Q: What does rev-vdW-DF2 give for Cu(hfac)(vtms) adsorbed on Al-terminated θ-CuAl2(001) precovered with 13.7 H per nm² (1.83 nm² cell, hfac: hexafluoroacetylacetonate, vtms: vinyltrimethylsilane, SiC5H12) (remark: this method missed its lab check on clean surfaces; the surface itself rearranges; the layer rearranges into a higher form than its reference, and a lower one may exist; it may split as it lands; may include a further rebuilding of the surface)?
A: The energy of adsorption (negative = exothermic) is -2.68 eV.

Q: What does RPBE give for CO adsorbed on the bare (0001) facet of Re (not dissociated, surface concentration 0.95E14 cm-2) (remark: the same calculation in r2SCAN+rVV10 missed its lab check)?
A: The adsorption energy, defined as E(adsorbate/surface) − E(surface) − E(free adsorbate) is -1.54 eV.

Q: What does ωB97M-V//r2SCAN+rVV10 give for acetic acid adsorbed on 4H-SiC(000-1), with one H on each top C atom (not dissociated, surface concentration 1.02E14 cm-2) (remark: not checked against measurements)?
A: The adsorption energy, defined as E(adsorbate/surface) − E(surface) − E(free adsorbate) is -0.32 eV.

Task: estimate the rev-vdW-DF2//r2SCAN+rVV10 result for MoCl₅ on Si₀.₅Ge₀.₅(100) where every dimer has OH on its Si atom and H on its Ge atom, these alternating sides along the row (not dissociated, surface concentration 0.82E14 cm-2) (remark: not checked against measurements; the gap nearly closes, so it's sensitive to the cell and method; one random arrangement of the alloy).
Answer: adsorption energy, defined as E(adsorbate/surface) − E(surface) − E(free adsorbate) -1.39 eV

Task: estimate the ωB97M-V//r2SCAN+rVV10 result for CF₄ adsorbed on Cl-terminated Si(111), with one Cl on each top Si atom (not dissociated, surface concentration 0.87E14 cm-2) (remark: not checked against measurements).
Answer: adsorption energy, defined as E(adsorbate/surface) − E(surface) − E(free adsorbate) -0.15 eV

Task: estimate the CCSD(T)-corrected RPA+rSE//r2SCAN+rVV10 result for Mo(CO)₆ on the (101) surface of α-cristobalite SiO₂ carrying 4.9 Si–CH₃ groups per nm² (not dissociated, surface concentration 0.61E14 cm-2) (remark: not checked against measurements).
Answer: adsorption energy, defined as E(adsorbate/surface) − E(surface) − E(free adsorbate) -0.37 eV

Task: estimate the rev-vdW-DF2//r2SCAN+rVV10 result for NH₂ on fluorinated wurtzite ZnO(0001) (5.6 bridging F/nm²) (not dissociated, surface concentration 0.92E14 cm-2) (remark: not checked against measurements; the gap nearly closes, so it's sensitive to the cell and method; the slab has an unscreened polarization field).
Answer: adsorption energy, defined as E(adsorbate/surface) − E(surface) − E(free adsorbate) -1.29 eV

Task: estimate the HSE06-D3//r2SCAN+rVV10 result for Hf(NEtMe)4 adsorbed on a free monolayer of WS2 (not dissociated, surface concentration 0.72E14 cm-2) (remark: not checked against measurements).
Answer: adsorption energy, defined as E(adsorbate/surface) − E(surface) − E(free adsorbate) -1.32 eV